ZrTiO4 in Pmma, (100) surface, 7.8 Å film by r²SCAN+D3(BJ) -> electron affinity 4.11 eV
rock-salt lead sulfide, (001) surface, 8.9 Å slab by PW91 -> calculated band gap 0.96 eV [expt.: bulk PbS (Fm-3m): band gap 0.42 eV (300 K)]
Sb2Se3 in Pnma, sheet, 1 layer by PET-OMat-S+D3(BJ) (machine-learned potential) -> cleavage energy 0.53 J/m²
MnCoB4 in Pmm2, Al substituting for Co (Al_Co), substituted fraction x = 1/4 by DFT-PBEsol -> density of states within about 0.4 eV of the Fermi level 0.359 states/eV per atom
Ti3NbLi4 in Im-3m by DFT-PBE (remark: doubtful: it includes the strain energy of another functional's geometry) -> energy of mixing from NbLi and TiLi in the Pm-3m structure -9.669 meV/atom
ZrOS (zirconium oxysulfide) in P2_13, (001) surface, 11.5 Å slab by MACE-MPA-0 (machine-learned potential) -> surface energy 1.38 J/m²
BaSrTiSnO6 in Pmm2 by r²SCAN0 (remark: doubtful: it includes the strain energy of another functional's geometry) -> energy of mixing from Ba2TiSnO6 and Sr2TiSnO6 in the P4mm structure 3.846 meV/atom
AuInTe2 in P3m1, (11-20) surface, 9.1 Å slab by DFT-PBEsol -> electron affinity 4.22 eV